CaZnO2 [R-3m] by DFT (PBEsol) -> elastic constant C33 244.0 GPa, elastic constant C44 58.03 GPa, Poisson's ratio (Hill average) 0.339, longitudinal speed of sound in a polycrystal 6.552 km/s, transverse speed of sound in a polycrystal 3.234 km/s, elastic Debye temperature 479.6 K